Calculated properties

Within PBEsol, Ruddlesden-Popper Sr5Ti4O13 with 1 Zr for Ti in 2 formula units (stress-free, space group P1, the ideal Ruddlesden-Popper cell's axes a ≤ b) (remark: the same calculation in PBEsol on the r2SCAN+rVV10 structure missed its lab check) is found to have an ion-clamped dielectric constant in the a direction of 5.63, a b-axis optical permittivity of 5.63 and an optical dielectric constant along the c axis of 5.49.

Within PBEsol, anatase TiO2 with 2 Y for Ti and 1 Mo for Ti in 16 formula units (lowest arrangement found, stress-free, space group P1, the ideal anatase cell's axes a ≤ b) (remark: the same calculation in PBEsol on the r2SCAN+rVV10 structure missed its lab check) is found to have an ion-clamped dielectric constant in the a direction of 6.21, a b-axis optical permittivity of 6.09 and an optical dielectric constant along the c axis of 5.67.

Within LDA, LaLuO3 with the perovskite structure ((111) epitaxial film at a biaxial misfit strain of -2%, P21/c phase, pseudocubic axes chosen so that a ≤ b ≤ c) (remark: the same calculation in PBEsol on the r2SCAN+rVV10 structure missed its lab check) is found to have an ion-clamped dielectric constant in the a direction of 4.53, a b-axis optical permittivity of 4.77 and an optical dielectric constant along the c axis of 4.77.

perovskite BaTiO3 with 4 Sr for Ba and 4 Hf for Ti in 8 formula units (one quasi-random cell, stress-free, space group P1, pseudocubic axes a ≤ b ≤ c) was studied in PBEsol (remark: the same calculation in PBEsol on the r2SCAN+rVV10 structure missed its lab check), where its ion-clamped dielectric constant in the a direction equals 5.18, its b-axis optical permittivity equals 5.16 and its optical dielectric constant along the c axis equals 5.18.